DFT results

With MACE-MPA-0 (machine-learned potential), we obtain for Co3Cu2 in Immm a formation energy from the elements of 0.09 eV per atom. Calculations on a 2D sheet of Ge2PBr in Pmn21 (1L) with DFT-LDA (remark: doubtful: it includes the strain energy of another functional's geometry) yield a formation energy from the elements of -0.25 eV per atom.